Simulation summary

compound & system & functional & remark & shortest bond length Cl-In (to the surface) [Å] & longest bond length Cl-In (to the surface) [Å] & height above the adsorbate-free surface's top heavy atom [Å] \\
\hline
(111)-oriented bixbyite In2O3 with a bare surface & Cl atom (bonded to 3 In of the surface) of the adsorbed product of the step MoO2Cl2 → MoO2Cl* + Cl*, coverage 0.56 per nm² & r²SCAN+rVV10 & the product may have lower forms & 2.59 & 2.80 & 0.6 \\